Simulation summary

formula	case	method	remark	quadrupole coupling C_Q of ⁶⁷Zn [MHz]
amorphous InGaZnO4 generated with a cooling rate of 3 K/ps	Zn atom (bonded to 4 O and 1 H; to 4 O without the defect; 2.12 Å from the defect) at interstitial H (charge -1; as H on metal; nearest metals Zn at 1.8 Å, In at 2.0 Å, Zn at 2.1 Å, Ga at 3.1 Å and Ga at 3.4 Å)	LAK on r2SCAN geometries	such values missed their lab check; a learned potential made the glass; usually not the lowest form at this charge; includes a lasting rearrangement of the glass	32.3
In-Ga-Zn oxide (amorphous, 1:1:2 metal atomic ratio)	Zn atom (bonded to 4 O at 1.89 to 2.05 Å), defect-free quenched configuration #6	LAK on r2SCAN geometries	such values missed their lab check; a learned potential made the glass	-17.5
amorphous In-Zn oxide (In:Zn = 1:3)	Zn atom (bonded to 5 O; 2.34 Å from the defect) at interstitial H (charge +1; as a hydroxyl; nearest metals Zn at 2.3 Å, Zn at 2.3 Å, Zn at 2.5 Å, Zn at 2.5 Å and In at 2.6 Å)	HSE06 on r2SCAN geometries	such values missed their lab check; a learned potential made the glass; the sign means little, as η is near 1	-19.3
amorphous In-Zn oxide (In:Zn = 1:5)	Zn atom (bonded to 4 O; 2.64 Å from the defect) at interstitial H (charge -1; as H on metal; nearest metals Zn at 1.6 Å, In at 2.1 Å, Zn at 2.6 Å, Zn at 3.2 Å and Zn at 3.2 Å)	LAK on r2SCAN geometries	such values missed their lab check; a learned potential made the glass; usually not the lowest form at this charge	18.7
In-Ga-Zn oxide (amorphous, 1:1:4 metal atomic ratio)	Zn atom (bonded to 4 O and 2 H; to 4 O without the defect; 1.79 Å from the defect) at an O vacancy holding two H (charge 0; as two H on metals; the missing O was bonded to 2 Ga and 1 Zn; nearest metals Zn at 1.9 Å, Ga at 1.9 Å, Ga at 2.1 Å, Ga at 3.0 Å and Ga at 3.1 Å)	HSE06 on r2SCAN geometries	such values missed their lab check; a learned potential made the glass; includes a lasting rearrangement of the glass	11.1
In-Ga-Zn oxide (amorphous, 1:3:6 metal atomic ratio)	Zn atom (bonded to 5 O; 3.91 Å from the defect) at an O vacancy holding one H (charge -1; as H on metal; the missing O was bonded to 2 Ga and 2 Zn; nearest metals Ga at 1.3 Å, Zn at 1.8 Å, Zn at 2.0 Å, Zn at 3.1 Å and Ga at 3.6 Å)	HSE06 on r2SCAN geometries	such values missed their lab check; a learned potential made the glass; metals trap two of the electrons, and in HSE06 such forms are almost never as stable as charge +1; includes a lasting rearrangement of the glass	17.4